DFT results

1. yttrium silver gold telluride (Y₂AgAuTe) (P6̄m2), P = 1.5 GPa: MACE-MPA-0 (machine-learned potential) lowest zone-center optical phonon frequency (negative if imaginary) 48.59 cm-1